Simulation summary

When BaAg2Bi2 (P21/m) is calculated with PET-OMat-S (machine-learned potential), the ΔEf is -0.40 eV/atom.
When Pd3PtS8 (C2/m) is calculated with DFT (PBEsol), the ΔEf is -0.27 eV/atom.
When CaO8SrU2 (P2/m) is calculated with MACE-MPA-0 (machine-learned potential), the ΔEf is -3.38 eV/atom.
We ran hybrid DFT (HSE06) on Au5Cu3 (P4/mmm) (remark: doubtful: it includes the strain energy of another functional's geometry) and found that its ΔEf is -0.06 eV/atom.